## GaAs (F-43m) with Cd on 3.12% of the Ga sites (6.9×10²⁰ cm⁻³), periodic array of neutral dopants, at the undoped r2SCAN lattice, no spin-orbit coupling
HSE06 on r2SCAN geometries results
remark: this method missed its lab check
calculated bandgap shift of the undoped host with the same number of holes and a uniform compensating background: -0.017 eV
increase in the absorption threshold energy on adding the same number of holes to the undoped host in jellium: 0.424 eV
hole effective mass from the plasma frequency (undoped host in jellium, same p): 0.401 m_0
unscreened ħω_p (undoped host, same hole concentration in jellium): 1.54 eV

## Si-doped InGaZnO4 (R3m, 6.25% of Zn sites, 7.7×10²⁰ cm⁻³), ordered uncharged dopants of point symmetry m, crystal with separate gallium and zinc layers, r2SCAN-optimized lattice of the undoped material, spin-orbit effects ignored
TASK on r2SCAN geometries results
remark: the same calculation in HSE06 missed its lab check
calculated energy gap change of the dopant-free host with an equal number of excess electrons in a homogeneous neutralizing background: -0.039 eV
optical band gap widening (undoped host, same electron concentration, jellium background): 1.337 eV
Drude effective mass of the pure host with as many conduction electrons on a homogeneous positive background: 0.503 m_0
Drude plasma frequency of the pristine host with the same electron concentration and a uniform compensating background: 2.05 eV

## 2H-WS2:Nb (P63/mmc, 12.5% W-site substitution, [Nb] = 2.3×10²¹ cm⁻³), layered bulk, neutral dopants in a periodic supercell, undoped r2SCAN+rVV10 lattice parameters, without SOC
TASK on r2SCAN+rVV10 geometries results
remark: the same calculation in HSE06 missed its lab check
calculated bandgap shift of the undoped host with the same number of holes and a uniform compensating background: 0.011 eV
hole effective mass from the plasma frequency (undoped host in jellium, same p): 0.839 m_0
unscreened ħω_p (undoped host, same hole concentration in jellium): 1.94 eV

## As-doped Si (Fd-3m, 9.2×10²⁰ cm⁻³, 1.85 at.% substitutional As), periodic dopants in the neutral charge state, lattice vectors of the r2SCAN-relaxed undoped host, spin-orbit effects omitted
HSE06 on r2SCAN geometries results
remark: this method missed its lab check
calculated energy gap change of the dopant-free host with an equal number of excess electrons in a homogeneous neutralizing background: -0.031 eV
Drude effective mass of the pure host with as many conduction electrons on a homogeneous positive background: 0.352 m_0
Drude plasma frequency of the pristine host with the same electron concentration and a uniform compensating background: 1.90 eV

## vanadium-doped 2H-WS2 (P63/mmc) at a doping level of 7.7×10²⁰ atoms/cm³ (4.17% W-site substitution), layered bulk, neutral dopants in a periodic supercell, undoped r2SCAN+rVV10 lattice parameters, without SOC
r2SCAN on r2SCAN+rVV10 geometries results
remark: the same calculation in HSE06 missed its lab check
calculated bandgap shift of the undoped host with the same number of holes and a uniform compensating background: 0.009 eV
hole effective mass from the plasma frequency (undoped host in jellium, same p): 0.794 m_0
unscreened ħω_p (undoped host, same hole concentration in jellium): 1.15 eV

## InAs (F-43m) with Te replacing 3.12% of the As atoms (5.6×10²⁰ cm⁻³), neutral dopants in a periodic supercell, lattice constants fixed at the undoped r2SCAN+rVV10 values, without SOC
r²SCAN results
remark: the same calculation in HSE06 missed its lab check
calculated energy gap change of the dopant-free host with an equal number of excess electrons in a homogeneous neutralizing background: -0.008 eV

## GaAs (F-43m) with Zn on 3.7% of the Ga sites (8.1×10²⁰ cm⁻³), periodic array of neutral dopants, at the undoped r2SCAN lattice, no spin-orbit coupling
HSE06 on r2SCAN geometries results
remark: this method missed its lab check
calculated bandgap shift of the undoped host with the same number of holes and a uniform compensating background: -0.024 eV
increase in the absorption threshold energy on adding the same number of holes to the undoped host in jellium: 0.465 eV
hole effective mass from the plasma frequency (undoped host in jellium, same p): 0.404 m_0
unscreened ħω_p (undoped host, same hole concentration in jellium): 1.67 eV

## InAs (F-43m) with Si replacing 3.12% of the As atoms (5.6×10²⁰ cm⁻³), neutral dopants in a periodic supercell, lattice constants fixed at the undoped r2SCAN+rVV10 values, without SOC
LAK on r2SCAN geometries results
remark: the same calculation in HSE06 missed its lab check
calculated bandgap shift of the undoped host with the same number of holes and a uniform compensating background: 0.005 eV
increase in the absorption threshold energy on adding the same number of holes to the undoped host in jellium: 0.357 eV
hole effective mass from the plasma frequency (undoped host in jellium, same p): 0.492 m_0
unscreened ħω_p (undoped host, same hole concentration in jellium): 1.25 eV

## InP (F-43m) with Be replacing 3.12% of the In atoms (6.1×10²⁰ cm⁻³), neutral dopants in a periodic supercell, lattice constants fixed at the undoped r2SCAN+rVV10 values, without SOC
LAK on r2SCAN geometries results
remark: the same calculation in HSE06 missed its lab check
calculated bandgap shift of the undoped host with the same number of holes and a uniform compensating background: 0.009 eV
increase in the absorption threshold energy on adding the same number of holes to the undoped host in jellium: 0.324 eV
hole effective mass from the plasma frequency (undoped host in jellium, same p): 0.554 m_0
unscreened ħω_p (undoped host, same hole concentration in jellium): 1.24 eV

## 2H-MoSe2 (P63/mmc) with Ta on 4.17% of the Mo sites (6.7×10²⁰ cm⁻³), bulk layered crystal, periodic array of neutral dopants, at the undoped r2SCAN+rVV10 lattice, no spin-orbit coupling
TASK on r2SCAN+rVV10 geometries results
remark: the same calculation in HSE06 missed its lab check
calculated bandgap shift of the undoped host with the same number of holes and a uniform compensating background: 0.006 eV

## 2H-MoSe2:V (P63/mmc, 12.5% Mo-site substitution, [V] = 2.0×10²¹ cm⁻³), layered bulk, neutral dopants in a periodic supercell, undoped r2SCAN+rVV10 lattice parameters, without SOC
TASK on r2SCAN+rVV10 geometries results
remark: the same calculation in HSE06 missed its lab check
calculated bandgap shift of the undoped host with the same number of holes and a uniform compensating background: 0.012 eV

## InGaZnO4 (space group R3m) doped with 1.4×10²¹ cm⁻³ Ge on 11.1% of the Zn sites, Ga and Zn on separate crystal planes, periodically arranged neutral dopants, cell fixed to the undoped r2SCAN one, spin-orbit interaction omitted
TASK on r2SCAN geometries results
remark: the same calculation in HSE06 missed its lab check
calculated energy gap change of the dopant-free host with an equal number of excess electrons in a homogeneous neutralizing background: -0.064 eV
optical band gap widening (undoped host, same electron concentration, jellium background): 1.755 eV
Drude effective mass of the pure host with as many conduction electrons on a homogeneous positive background: 0.624 m_0
Drude plasma frequency of the pristine host with the same electron concentration and a uniform compensating background: 2.45 eV

## hexagonal SiC (4H, P6₃mc) with 3.0×10²¹ B atoms/cm³ occupying 6.25% of the Si positions, neutral impurity under periodic boundary conditions, hexagonal-layer site surrounded by 4 C, site-symmetry group 3m, cell held at the undoped r2SCAN lattice, without spin-orbit coupling
HSE06 on r2SCAN geometries results
remark: this method missed its lab check; another form is close in energy, and other methods may prefer it
calculated bandgap shift of the undoped host with the same number of holes and a uniform compensating background: -0.040 eV
hole effective mass from the plasma frequency (undoped host in jellium, same p): 1.03 m_0
unscreened ħω_p (undoped host, same hole concentration in jellium): 2.02 eV

## InP (F-43m) with Si replacing 3.12% of the P atoms (6.1×10²⁰ cm⁻³), neutral dopants in a periodic supercell, lattice constants fixed at the undoped r2SCAN+rVV10 values, without SOC
r²SCAN results
remark: the same calculation in HSE06 missed its lab check
calculated bandgap shift of the undoped host with the same number of holes and a uniform compensating background: 0.012 eV
increase in the absorption threshold energy on adding the same number of holes to the undoped host in jellium: 0.336 eV
hole effective mass from the plasma frequency (undoped host in jellium, same p): 0.515 m_0
unscreened ħω_p (undoped host, same hole concentration in jellium): 1.28 eV

## F-43m phase of InAs with Sn-for-In substitution at 6.25% of the In positions (doping level 1.1×10²¹ cm⁻³), neutral dopants in a periodic supercell, lattice constants fixed at the undoped r2SCAN+rVV10 values, without SOC
TASK on r2SCAN geometries results
remark: the same calculation in HSE06 missed its lab check
calculated energy gap change of the dopant-free host with an equal number of excess electrons in a homogeneous neutralizing background: -0.037 eV

## c-Si (Fd-3m) containing 1.5×10²¹ Ga atoms per cm³ on lattice sites (3.12 at.%), periodic dopants in the neutral charge state, lattice vectors of the r2SCAN-relaxed undoped host, spin-orbit effects omitted
r²SCAN results
remark: the same calculation in HSE06 missed its lab check
calculated bandgap shift of the undoped host with the same number of holes and a uniform compensating background: 0.032 eV
hole effective mass from the plasma frequency (undoped host in jellium, same p): 0.396 m_0
unscreened ħω_p (undoped host, same hole concentration in jellium): 2.32 eV